We ran r²SCAN on Pt1 S1 Sb1 (P213, No. 198) and found that its net moment is 0.0 μB/atom.

When Bi1 Ni2 Sc5 (I4/mcm, No. 140) is calculated with r²SCAN, the energy of formation is -0.5 eV/atom.

When a (10-10)-oriented surface of phosphorus pentafluoride (P63/mmc, No. 194) is calculated with r2SCAN+rVV10, the ionization energy is 10.2 eV.

We ran r2SCAN+rVV10 on Sb8 Se3 (R-3m, No. 166) and found that its density is 6.25 g/cm³, its energy above competing phases is 19 meV/atom, its cohesive energy is 2.88 eV/atom and its states at Fermi level is 0.06 per eV per atom.

When As2 Te4 Zr5 (C2/m, No. 12) is calculated with r2SCAN+rVV10, the bulk modulus is 77 GPa.

We ran r²SCAN on Mg2HgZnS4 (I-42m) and found that its bulk modulus is 63 GPa.

When a (0001)-oriented surface of Co1 S6 Ta3 (P6322, No. 182) (different surface termination) is calculated with r²SCAN, the surface energy is 0.6 J/m2.

When Cr1 Cu1 Se4 Zr1 (Imma, No. 74) is calculated with r²SCAN, the energy of formation is -1.0 eV/atom.

When Mg2 Ra1 Sb2 (P-3m1, No. 164) is calculated with AFQMC on the volume (against r2SCAN+rVV10), the correction by AFQMC to the volume is -0.9 %.

When strontium hypophosphite (C2/c, No. 15) is calculated with r²SCAN, the net moment is 0.0 μB/atom.

When Br1 Ca2 H3 (P-3m1, No. 164) is calculated with r²SCAN, the calculated band gap is 2.1 eV.

We ran the RPA on formation and cohesion (on r2SCAN's orbitals) on C3 Nb2 Ti1 (P-3m1, No. 164) and found that its cohesive energy by the RPA is 7.41 eV per atom.

When a (310)-oriented surface of Si2 Th3 (P4/mbm, No. 127) is calculated with r²SCAN, the surface energy is 1.4 J/m2.

When Ca1 Mo1 O3 (Pnma, No. 62) is calculated with r²SCAN, the net moment is 0.0 μB/atom.

We ran AFQMC on cohesion (with the RPA's size correction) on Ga2 Si1 Te1 (I-42d, No. 122) and found that its cohesive energy by AFQMC is 3.44 eV per atom and its share of the cohesive energy that comes from correlation is 45 %.

We ran r2SCAN+rVV10 on the (001) surface of SrY2Te4 (P2/m) and found that its surface energy is 0.5 J/m2.